Computed values

Within r²SCAN+SOC, a neutral N-on-C antisite defect (N_C) in Ti3HfCN3 (Pm-3m, cubic) (calculated in a cell of 32 atoms) is found to have a density of states within about 0.4 eV of the Fermi energy of 0.383 states/eV per atom.
PoSe3 (Im-3m, cubic) was studied in PBEsol, where its atomic volume equals 25.2 Å^3/atom.
The (110) face of Sr3PbTe4 (P4/mmm, tetragonal) (film thickness 13.1 Å) was studied in PBEsol, where its conduction band minimum below the vacuum level equals 2.95 eV.
ZrVAg2Ga4 (P4mm, tetragonal) was studied in r²SCAN, where its net magnetization equals 0.26 μ_B/atom.
Within HSE06+D3(BJ), a sheet of TaSn2SSe5 (Cm) (1 layer) (remark: doubtful) is found to have a work function of 5.31 eV.
Within PET-MAD-S 1.6 (machine-learned potential), the (001) face of Al4Si (I4/m, tetragonal) (film thickness 14.1 Å) is found to have an E_surf of 0.94 J/m².
Ba4PdAu (C2/c) was studied in PBEsol, where its lowest zone-centre optic mode frequency (negative when imaginary) equals 25.64 cm⁻¹.
Within BEEF-vdW, the (010) face of WAlO4 (P2_1/c, monoclinic) (film thickness 9.0 Å) is found to have a work function of 4.99 eV.
Within PBEsol+SOC, VNi7 (P-6m2, hexagonal) is found to have a density of states within about 0.4 eV of the Fermi energy of 1.600 states/eV per atom.
Within r²SCAN, a neutral vacancy on the Y sublattice (V_Y) in Ca3Y (P4/nmm, tetragonal) (supercell of 32 atoms, under calcium-rich conditions) is found to have a formation enthalpy of 2.04 eV.
RuCo2NiRh2Al6 (Pmm2) was studied in PBEsol, where its formation energy from the elements equals -0.79 eV/atom.
CoN (F-43m) was studied in r²SCAN, where its a-axis length equals 4.220 angstrom, its volumetric mass density equals 6.447 g/cm³, its nearest-neighbor distance averaged over all atoms equals 1.827 angstrom and its average distance from Co to its 4 nearest neighbors equals 1.827 angstrom. Experiment gives it a = 4.297 Å (zincblende).
Within r²SCAN, a Ga substitutional on Al (Ga_Al) in Sc3CoAl3Sn2 (P31m, trigonal) (1 out of 9) is found to have a density of states within about 0.4 eV of the Fermi energy of 0.418 states/eV per atom.
Sc3SiTe2 (C2/m, monoclinic) was studied in HSE12, where its theoretical Eg equals 0.00 eV.
Ir2Ni4In2C (P4/mmm) was studied in rev-vdW-DF2 (remark: doubtful: the average over energy may be far from the value at the Fermi level itself, and can even change the other way), where its density of states within about 0.4 eV of the Fermi energy equals 0.532 states/eV per atom.
Within rev-vdW-DF2, a Pt substitutional on Nb (Pt_Nb) in 1T-NbS2 (P-3m1, trigonal) (1 out of 9) (remark: doubtful: it includes the strain energy of another functional's geometry) is found to have a substitution energy E_sub of 2.88 eV.
Within PBEsol, Ca2TiGeO6 (I4/m, tetragonal) (remark: doubtful: the cell and its end members may not have kept one structure) is found to have a ΔH_mix relative to CaTiO3 (I4/mcm) and CaGeO3 (I4/mcm) of -23.08 meV/atom.
The (110) face of Ge3Se4 (C2/m, monoclinic) (film thickness 14.3 Å) was studied in LDA, where its work function equals 5.07 eV.
ordered Mg0.5Zn0.5Pd (P4/mmm, tetragonal) was studied in HSE06, where its C33 equals 159.5 GPa, its C44 equals 80.91 GPa, its Poisson's ratio (Voigt–Reuss–Hill average) equals 0.285, its polycrystalline longitudinal sound velocity equals 4.879 km/s, its aggregate shear-wave velocity VS equals 2.674 km/s and its θD from elastic constants equals 361.1 K.
A Zr substitutional on W (Zr_W) (site 3 of 3) in Ta6W5Al (C2/m, monoclinic) (1 out of 10) was studied in PBEsol, where its substitution energy E_sub equals 0.85 eV.
Within GAM, the (010) face of MoAs2 (C2/m, monoclinic) (film thickness 8.2 Å) is found to have a density of states within about 0.2 eV of the Fermi energy of 0.617 states/eV per atom.
The (010) surface of alpha-RuP4 (P21/c) (11.6 Å film) was studied in GW (G0W0 from r²SCAN), where its theoretical Eg equals 0.80 eV. In the lab, bulk RuP4 (r, CdP4 type, P21/c) shows a band gap of 0.38 eV (powder, 300 to 500 K, thermal gap, twice the resistivity activation energy, resistivity vs temperature).
Nb2MnFe2Al (Cmcm, orthorhombic) was studied in r²SCAN, where its net magnetization equals 0.72 μ_B/atom.
The (11-20) face of MgAcReO6 (P312, trigonal) (film thickness 10.5 Å) was studied in r²SCAN, where its ionization energy equals 6.50 eV.
Within PET-OMat-S (machine-learned potential), Nb4W3C3N4 (P3m1, trigonal) is found to have a polycrystalline shear modulus in the Voigt-Reuss-Hill approximation of 208.7 GPa, a Young's modulus E in the Hill approximation of 517.2 GPa, a C11 of 602.7 GPa, a C12 of 194.3 GPa, a C13 of 160.8 GPa and a C33 of 744.0 GPa.
Within HSE06, the (010) surface of CrRh2 (Cmcm) (20.5 Å film) is found to have a work function of 4.85 eV.
Within r²SCAN, Sn4Ge4TeSSe6 (Pm, monoclinic) is found to have an average distance from S to its 6 nearest neighbors of 2.985 angstrom and an average distance from Te to its 6 nearest neighbors of 3.067 angstrom.
The (110) face of ScHfCuGa (F-43m, cubic) (film thickness 9.2 Å) was studied in MACE-MPA-0 (machine-learned potential), where its E_surf equals 1.35 J/m².
Within PBEsol, Sr2FeO3 (Immm, orthorhombic) is found to have a net magnetization of 0.47 μ_B/atom.
Within PBEsol+DMFT, LaRu2SiAs (I4mm, tetragonal) is found to have a maximum dynamically screened moment of a d shell in the paramagnetic state of 0.000 μ_B, a largest instantaneous d-shell magnetic moment of 1.448 μ_B and a mass enhancement m*/m of 1.079.
TaW4Mo (P2_1/m, monoclinic) was studied in PBEsol, where its density of states within about 0.4 eV of the Fermi energy equals 0.420 states/eV per atom.
Ca4PdAu2Ag (R-3m, rhombohedral) was studied in r²SCAN, where its atomic volume equals 23.3 Å^3/atom.